Task: estimate the r2SCAN+rVV10 result for Pt2SbS6 (space group C2/m).
Answer: mean interband ε2 from 800 to 2500 nm 4.1